[vdW-DF2] Cu3AsS4 (P-43m), neutral point defect V_S, 32-atom cell, chemical potentials of the pure elements (remark: doubtful: it includes the strain energy of another functional's geometry): E_form = 1.19 eV
[PET-MAD-S 1.6 (machine-learned potential)] In4GaAsSb4 (R3m), neutral point defect As_i, 30-atom cell, chemical potentials of the pure elements: E_form = 2.09 eV
[GGA-PBEsol] Mg3Ga2GeO8 (Cm), neutral point defect V_Ga (site 1 of 2), 28-atom cell, chemical potentials of the pure elements: E_form = 8.86 eV
[MACE-MPA-0 (machine-learned potential)] Ta-Mo compound Ta3Mo (Immm), neutral point defect V_Mo, tantalum-rich, 36 atoms/cell: E_form = 2.75 eV
[PET-OMAD-S (machine-learned potential)] tin germanide (Sn5Ge7) (P2), neutral point defect V_Sn (site 2 of 4), tin-rich, 24 atoms/cell: E_form = 2.16 eV
[r2SCAN+rVV10] Ti2GeN (R-3m), neutral N vacancy, 28-atom cell, from the pure elements: E_form = 4.41 eV
[PET-OMAD-S (machine-learned potential)] Ta-Cu-Al compound TaCuAl2 (P4/mmm), neutral point defect Al_Cu, 32-atom cell, chemical potentials of the pure elements: E_form = 0.08 eV
[SCAN] tantalum niobium oxide (TaNbO5) (P2/m), neutral point defect Ta_Nb, 28-atom cell, chemical potentials of the pure elements (remark: doubtful: it includes the strain energy of another functional's geometry): E_form = -1.14 eV
[GGA-PBEsol] europium tantalum oxide (EuTa2O6) (P4/mmm), neutral point defect Li_i, 36-atom cell, chemical potentials of the pure elements: E_form = -0.59 eV
[HSE] Nb-Rh-Al compound Nb2RhAl3 (P63/mmc), neutral point defect Rh_Al, 36-atom cell, chemical potentials of the pure elements (remark: doubtful: it includes the strain energy of another functional's geometry): E_form = 0.40 eV
[GGA-PBEsol] Hf4BC3 (Pm-3m), neutral point defect Hf_i, 32-atom cell, chemical potentials of the pure elements: E_form = 8.61 eV
[DFT-LDA] CaFe2SiP (I4mm), neutral Si vacancy, 25-atom cell, from the pure elements (remark: doubtful: it includes the strain energy of another functional's geometry): E_form = 4.45 eV
[r²SCAN] Zr-Co-Pt compound ZrCoPt2 (I4/mmm), neutral point defect V_Zr, 36-atom cell, chemical potentials of the pure elements: E_form = 4.54 eV
[HSE] MgSc2Sn2 (P4/mbm), neutral Sc-on-Sn antisite, 30-atom cell, from the pure elements (remark: doubtful: it includes the strain energy of another functional's geometry): E_form = 2.50 eV
[GGA-PBEsol] K2AuAsS4 (P21/m), neutral Au-on-As antisite, 32-atom cell, from the pure elements: E_form = 3.11 eV
[GGA-PBEsol] In5AlP5As (Pm), neutral Al-on-In antisite (site 5 of 5), 24-atom cell, from the pure elements: E_form = -0.64 eV